First-principles data

HSE06 gives AuC4Nb8Sn3 (Imm2, no. 44) (remark: doubtful) an energy of mixing from Nb2AuC and Nb2SnC in the P63/mmc structure of -15.10 meV/atom.